Calculated properties

With rev-vdW-DF2, we obtain for tetragonal Fe4 Nb1 Sn2 Zr1 (#123) a volume per atom of 14.7 Å³ per atom.
Calculations on triclinic Sb1 Sc1 Se2 (#2) with r2SCAN+rVV10 yield a volume per atom of 26.7 Å³ per atom.
Calculations on tetragonal Cl1 Ho1 O1 (#130) with r2SCAN+rVV10 yield a formation energy per atom of -3.51 eV per atom. In experiments on Cl1 Ho1 O1 (P4/nmm), the formation enthalpy is -239.2 kcal/mol (298 K).
With DFT-r2SCAN, we obtain for Nd2TiVO6 (C2/c) (remark: 4f moments left out) a maximum magnetic moment on an individual atom of 1.85 μB, a saturation magnetization of 0.00 T and a FM stabilisation energy against the most favourable competing order of -55 meV per magnetic atom.
Calculations on hexagonal Lu1 Nb1 O3 (#193) with DFT-r2SCAN yield a magnetization M of 0.00 Bohr magnetons per atom.
Calculations on trigonal Co1 O6 Pd1 Zr1 (#149) with r2SCAN+U yield a magnetization M of 0.00 Bohr magnetons per atom.
Calculations on tetragonal Cs1 O2 Tl1 (#122) with DFT-HSE06 yield a calculated Eg of 1.78 eV.
With r2SCAN+rVV10, we obtain for triclinic Sb1 Sc2 Te5 (#1) a maximum magnetic moment on an individual atom of 0.24 μB, a saturation magnetization of 0.00 T and a FM stabilisation energy against the most favourable competing order of -4 meV per magnetic atom.
Calculations on K6MgSi8 (Pa-3) with DFT-r2SCAN yield a formation energy per atom of -0.10 eV per atom.
With DFT-PBEsol, we obtain for rhombohedral Co5 Mg1 Ni4 Y2 (#160) a crystallographic density Dx of 7.55 g/cm³, an energy above the lowest-energy combination of other phases of 32 meV/atom and a density of states at the Fermi level of 1.01 per eV per atom.
With DFT-r2SCAN, we obtain for orthorhombic Si3 Ti1 (#63) a crystallographic density Dx of 3.77 g/cm³, an energy above the lowest-energy combination of other phases of 341 meV/atom, an atomization energy per atom of 4.74 eV per atom and a density of states at the Fermi level of 0.35 per eV per atom.
Calculations on orthorhombic As1 Fe1 Te1 (#61) with DFT-HSE06 yield a calculated min. direct gap of 1.73 eV.
With r2SCAN+rVV10, we obtain for monoclinic Mo1 O6 Sb1 Sc1 (#4) (remark: the magnetic order is undecided) a maximum magnetic moment on an individual atom of 0.08 μB, a saturation magnetization of 0.00 T, a spin polarization ratio at the Fermi energy (absolute value) of 3 % and a FM stabilisation energy against the most favourable competing order of 0.0 meV per magnetic atom.
With DFT-r2SCAN, we obtain for trigonal O2 Zn3 (#156) a crystallographic density Dx of 5.92 g/cm³, an energy above the lowest-energy combination of other phases of 47 meV/atom, an atomization energy per atom of 3.28 eV per atom and a density of states at the Fermi level of 0.08 per eV per atom.
Calculations on orthorhombic Mo2 O6 Sn1 (#60) with r2SCAN+U+rVV10 yield a saturation magnetization of 0.00 T and a FM stabilisation energy against the most favourable competing order of -2 meV per magnetic atom.
With r2SCAN+rVV10, we obtain for cubic Ca3 In1 Sb1 Te3 (#221) a crystallographic density Dx of 4.92 g/cm³, an energy above the lowest-energy combination of other phases of 269 meV/atom, an atomization energy per atom of 3.68 eV per atom and a density of states at the Fermi level of 0.48 per eV per atom.